At the HSE06 hybrid DFT level, interstitial O in α-quartz SiO2 (space group P3221) (net spin 1 μB at charge -1 and 0 μB at charge -2, in a metastable form at charge -1) shows a mass-weighted lattice relaxation ΔQ between the -1 and -2 charge states of 4.45 amu^½ Å and a ΔR_max between charge states -1 and -2 of 0.39 Å. At the r2SCAN+rVV10 level, the reaction O-H* + Hf(NEtMe)4 → O-Hf(NEtMe)3* + HNEtMe (first ligand exchange) on hydroxylated monoclinic HfO2(-111), with 2.3 terminal OH and 2.3 bridging OH per nm² (1.31 nm² cell) shows a Bader net atomic charge on the reacting H atom, transition state of 0.58 e, a Bader net atomic charge on the reacting Hf atom, transition state of 2.53 e and a Bader net atomic charge on the reacting N atom, transition state of -1.23 e. At the r2SCAN+rVV10//rev-vdW-DF2 level, SiI₃OCH(CH₃)₂/C54-TiSi₂(131) (Si/Ti-terminated, axis convention a < b < c) (remark: the same calculation in rev-vdW-DF2 missed its lab check; an adsorbate has partly split; some starts fell apart, so it may be short-lived) shows an adsorption energy ΔE_ads (exothermic negative) of -2.80 eV and a formation energy w.r.t. CH₄(g), H₂O(g), SiH₄(g), HI(g) and H₂(g) of -3.53 eV. At the LAK on r2SCAN geometries level, an In atom (bonded to 5 O at 2.10 to 2.21 Å) in amorphous oxide with a metal composition of In:Ga:Zn = 2:1:1 (non-defective cell, melt-quench realization 4) (remark: such values missed their lab check, which had only other elements; a learned potential made the glass) shows a ¹¹⁵In nuclear quadrupole coupling constant (C_Q) of -192 MHz. At the ωB97M-V//ωB97X-D3(BJ) level, the gas-phase dissociative ionization e⁻ + InHMe2 → InHMe + CH3⁺ + 2 e⁻ (remark: not checked against measurements) shows a thermodynamic threshold (T = 0 K) of 12.49 eV. At the r2SCAN meta-GGA level, decohesion between adjacent (-111) planes in gallium oxide (space group C2/m, no. 12) (β-Ga2O3 structure, b < c < a, β = 104°, cleaved between atomic layers 0.30 Å apart, both surfaces O-terminated) shows a surface broken bond density Db of 15.2 per nm² and a longitudinal stiffness coefficient C_nnnn along the plane normal n of 291 GPa. According to ωB97M-V/SMD//B3LYP-D4 with no outer waters, [Co(C₄H₄O₆)(H₂O)₄]⁺ dissolved in water (octahedral, singlet, ligand bound by 1 alcohol O and 1 carboxyl O, protonated at alcohol O and carboxyl O; ligand, in any protonation state: L-tartrate) has a partial charge on Co from IAO population analysis of 1.46 e, an intrinsic atomic orbital charge on the L-tartrate ligand of -1.15 e, an average IAO charge per water ligand of 0.17 e and a charge of the most positive hydrogen atom in the intrinsic atomic orbital basis of 0.447 e. According to r2SCAN with semicore states, an O atom (bonded to 2 In and 1 Ga at 1.85 to 2.13 Å) (the higher in coupling of 2 such) in InGaZnO₄ (amorphous, low density, 5.24 g/cm³) (non-defective cell, melt-quench realization 8) (remark: such values missed their lab check; a learned potential made the glass) has a ¹⁷O C_Q of 4.90 MHz. According to RPBE, interstitial N at the coincidence interface of C54 TiSi2(001) with Ru(0001) (one impurity atom per 0.79 nm², supercell of 1:3 surface unit cells, 29.9° in-plane rotation, 2% and 1.4% strain applied to ruthenium, indexed with a < b < c) (remark: the same calculation in r2SCAN missed its lab check; an idealized interface, with no sites tried inside the Ru; the conductor would break within itself first) has a solute-induced change in the work of separation per solute atom in the Rice-Wang model, solute on the TiSi₂ side after fracture (negative = embrittling) of -1.94 eV. At the rev-vdW-DF2 on r2SCAN+rVV10 geometries level, the reaction Si-C + H2O → Si-OH + H-C of one molecule with one Si-C bond in hydrogenated a-SiC containing 42 atom % H (Si₄₀C₄₄H₆₀ supercell) (one site selected for low TS energy, d(Si–C) = 1.92 Å, attacked Si with 1 H and 3 C neighbors, leaving C with 4 Si, ∠Si–C–Si = 82°, 110°, 130° from the attacked bond) (remark: not checked against measurements; the glass is a bond-switching model) shows an insertion energy of the intact molecule from the gas phase to a site beside the bond in the empty glass of 0.14 eV. According to rev-vdW-DF2//r2SCAN+rVV10, the removal of one surface atom as WO2(g) on W(110) surface carrying 4.7 adsorbed oxygen atoms per nm², with no termination before adsorption (0.85 nm² slab cell) (remark: not checked against measurements; an upper bound) has a removal energy at the easiest site found, with any ligands taken from the surface of 9.73 eV. At the optB88-vdW//rev-vdW-DF2 level, the reaction Ru(chd)(CO)2* → Ru(chd)(CO)* + CO* on Ru/Si-terminated CsCl-type RuSi(110) (chd: 1,3-cyclohexadiene) (remark: this method puts whole depositions too far uphill) shows a ΔE_rxn (species adsorbed separately) of -0.36 eV. At the r2SCAN ΔSCF on r2SCAN+rVV10 geometries level, a C atom (bonded to 3 H and O) of intact adsorbed MeOH on clean Co(0001) surface (surface concentration Γ = 1.19 nm⁻²) (remark: not checked against measurements) shows a core-level C 1s binding-energy shift (relative to C bonded to 3 H and O in gaseous MeOH, after adding the adsorbate-free surface's work function) of -1.15 eV, an initial-state part of the C 1s shift (relative to C bonded to 3 H and O in gaseous MeOH, after adding the adsorbate-free surface's work function) of 1.43 eV and a final-state (screening) part of the C 1s shift (relative to C bonded to 3 H and O in gaseous MeOH, after adding the adsorbate-free surface's work function) of -2.58 eV. At the r2SCAN meta-GGA level, an In atom (bonded to 6 O at 2.10 to 2.45 Å) in amorphous indium-gallium oxide (2:1 In:Ga) (non-defective cell, melt-quench realization 2) (remark: such values missed their lab check, which had only other elements; a learned potential made the glass) shows a ¹¹⁵In nuclear quadrupole coupling constant (C_Q) of -169 MHz and an asymmetry parameter η of the electric field gradient tensor of 0.69. At the r2SCAN meta-GGA level, gadolinium and tantalum co-doped tetragonal-phase Hf₀.₅Zr₀.₅O₂ (P42/nmc), at 3.12% and 3.12% of cation sites, respectively (fully relaxed, single Hf₁₅Zr₁₅GdTaO₆₄ SQS) (remark: not checked against measurements) shows a shortest cell edge in the pseudocubic setting of 5.083 Å, an intermediate pseudocubic lattice constant of 5.086 Å and a max(apc, bpc, cpc) of 5.231 Å. According to r2SCAN+rVV10, a neutral Ge atom on Si's site in clean Si(001)-2×1, calculated in a cell of four dimers (1.18 nm² cell) has a change in the cell's outward dipole (with Ge in the sixth atomic layer, from the slab with Ge in the ninth atomic layer) of 0.00 e Å.